1. Ge2AsTe3 [Immm]: r2SCAN+rVV10 number of 4p electrons per arsenic atom in filled states 3.2, band center ε_4p − E_F of occupied As states -3.83 eV, number of 5s electrons per tellurium atom in filled states 1.8, band center ε_5s − E_F of occupied Te states -11.86 eV, number of 5p electrons per tellurium atom in filled states 4.0, band center ε_5p − E_F of occupied Te states -3.66 eV